Q: What does rev-vdW-DF2 give for ordered SnMoSe₁.₅Te₂.₅ (Cm, monoclinic) (at a pressure of 8 GPa)?
A: The density of states within about 0.4 eV of the Fermi energy is 0.512 states/eV per atom.

Task: estimate the rMS-RPBEl result for Ta4Cr3C7 (R3) (spins parallel).
Answer: density of states within about 0.4 eV of the Fermi energy 0.337 states/eV per atom, spin polarization P close to the Fermi level 25.72 % and maximum site-projected spin moment 2.264 μB

Task: estimate the OFR2 result for SiSbTe3 (Cm) (Cm order with 33% unlike pairs).
Answer: density of states within about 0.4 eV of the Fermi energy 0.425 states/eV per atom

Task: estimate the DFT-PBEsol result for Ti8AgAuAl6 (I4/mmm) (on the lattice of Ti8AgAuGa6).
Answer: density of states within about 0.4 eV of the Fermi energy 0.880 states/eV per atom

Q: What does DFT-r2SCAN give for Fe5B2Si (I4/mcm)?
A: The density of states within about 0.4 eV of the Fermi energy is 0.559 states/eV per atom, the spin polarization P close to the Fermi level is -39.22 % and the maximum site-projected spin moment is 2.492 μB.

Q: What does DFT-PBEsol give for Sc₃UCo₆Ge₂ (P3m1, trigonal) (+3% biaxial (0001) strain at constant perpendicular cell length)?
A: The density of states within about 0.4 eV of the Fermi energy is 1.127 states/eV per atom, the strain energy is 26.51 meV atom⁻¹ and the ⟨σ∥⟩ (tension positive) is 9.501 GPa.

Task: estimate the r2SCAN+D3(BJ)-ATM result for Y6P2SbAs3 (Cm).
Answer: density of states within about 0.4 eV of the Fermi energy 0.110 states/eV per atom

Q: What does DFT-r2SCAN give for PbSi7C3Ge5 (R3m)?
A: The density of states within about 0.4 eV of the Fermi energy is 0.088 states/eV per atom.

Task: estimate the revTPSS result for Co₃PO₈ (R3̄m, rhombohedral) (at a pressure of 20 GPa).
Answer: density of states within about 0.4 eV of the Fermi energy 0.577 states/eV per atom, spin polarization P close to the Fermi level -71.09 % and maximum site-projected spin moment 0.502 μB

Task: estimate the optPBE-vdW result for FeCdSn5 (Ama2).
Answer: density of states within about 0.4 eV of the Fermi energy 0.684 states/eV per atom

Q: What does DFT-PBEsol give for La₃YAu₄Pb₄ (C2/m, monoclinic)?
A: The density of states within about 0.4 eV of the Fermi energy is 0.459 states/eV per atom.

Task: estimate the DFT (LDA) result for AgPAsN (C2) (C2 order with 36% unlike pairs) (remark: doubtful: the cells may differ in a second way, such as a distortion that only some of them made, so their differences needn't come from the stated change).
Answer: density of states within about 0.4 eV of the Fermi energy 0.222 states/eV per atom